[DFT (LDA)] MnNiSn in F-43m: energy of formation = 0.10 eV/atom
[DFT-PBEsol] Cu2HgAl2S5 in Cm, Cm order with 53% unlike pairs: energy of formation = -0.63 eV/atom
[DFT-HSE06] tetragonal Ba2InO3Br in P4/nmm, tetragonal (remark: doubtful: it includes the strain energy of another functional's geometry): energy of formation = -2.35 eV/atom
[DFT (LDA)] trigonal Mg2Zn2S3Se in P3m1, trigonal: energy of formation = -1.14 eV/atom
[DFT-r2SCAN] tetragonal Bi2FeScO6 in P4/mmm, tetragonal: energy of formation = -1.71 eV/atom
[DFT-r2SCAN] orthorhombic Al3In3P2N3Sb in Pmm2, orthorhombic: energy of formation = -0.32 eV/atom
[SCAN] NiPbF6 in R-3 (remark: doubtful: it includes the strain energy of another functional's geometry): energy of formation = -2.15 eV/atom
[DFT-r2SCAN] rhombohedral CsBiSe2 in R3m, rhombohedral: energy of formation = -0.89 eV/atom
[MACE-MPA-0 (machine-learned potential)] Ti3V3MoNi in R-3: energy of formation = -0.07 eV/atom
[rSCAN] rhombohedral Ag2MgC2O6 in R-3, rhombohedral: energy of formation = -1.49 eV/atom
[DFT-PBEsol] tetragonal LuZrBi in P4/nmm, tetragonal: energy of formation = -0.54 eV/atom
[DFT-PBEsol] tetragonal Hf2Ir2Co2InPb in P-4m2, tetragonal: energy of formation = -0.34 eV/atom
[DFT-HSE06] trigonal TaSiAs in P3112, trigonal: energy of formation = -0.30 eV/atom
[DFT-PBEsol] orthorhombic Cd2LaNi in Cmcm, orthorhombic: energy of formation = -0.36 eV/atom
[RPA@r²SCAN] Li3SeH in Pm-3m: energy of formation = -1.04 eV/atom
[PET-OMat-S (machine-learned potential)] In3AlN3P in P3m1: energy of formation = -0.15 eV/atom